{"formula": "gas-phase dissociative electron attachment e⁻ + SnEt3Cl → SnEt2Cl⁻ + C2H5", "xc": "r²SCAN-D4//ωB97X-D3(BJ)", "remark": "not checked against measurements", "thermochemical threshold at 0 K [eV]": 0.21}
{"formula": "gas-phase dissociative ionization e⁻ + SiHMeCl2 → SiHMeCl + Cl⁺ + 2 e⁻", "xc": "r²SCAN-D4//ωB97X-D3(BJ)", "remark": "not checked against measurements", "thermochemical threshold at 0 K [eV]": 17.76}
{"formula": "Cl-atom loss on electron ionization of gaseous LaCl2I (products: LaClI⁺ + Cl + 2 e⁻)", "xc": "B2GP-PLYP-D3(BJ)//ωB97X-D3(BJ)", "remark": "not checked against measurements", "thermochemical threshold at 0 K [eV]": 11.12}
{"formula": "gas-phase dissociative electron attachment e⁻ + SiI(OMe)2 → SiI(OMe)⁻ + OCH3", "xc": "B2GP-PLYP-D3(BJ)//ωB97X-D3(BJ)", "remark": "not checked against measurements", "thermochemical threshold at 0 K [eV]": 2.20}
{"formula": "gas-phase dissociative electron attachment e⁻ + Ru(CO)(CNMe) → Ru(CNMe)⁻ + CO", "case": "CNMe: methyl isocyanide", "xc": "ωB97M-V//ωB97X-D3(BJ)", "remark": "not checked against measurements; a ground state's spin is unsure", "thermochemical threshold at 0 K [eV]": 1.02}
{"formula": "the gas-phase dissociative electron attachment e⁻ + AlH2(NEtMe) → AlH2⁻ + NEtMe", "xc": "CCSD(T)//ωB97X-D3(BJ)", "remark": "not checked against measurements", "thermochemical threshold at 0 K [eV]": 2.99}
{"formula": "F-atom loss on electron ionization of gaseous BFI (products: BI⁺ + F + 2 e⁻)", "xc": "r²SCAN-D4//ωB97X-D3(BJ)", "remark": "not checked against measurements", "thermochemical threshold at 0 K [eV]": 14.89}
{"formula": "gas-phase dissociative ionization e⁻ + InCl(OiPr) → In(OiPr)⁺ + Cl + 2 e⁻", "xc": "ωB97M-V//ωB97X-D3(BJ)", "remark": "not checked against measurements", "thermochemical threshold at 0 K [eV]": 10.24}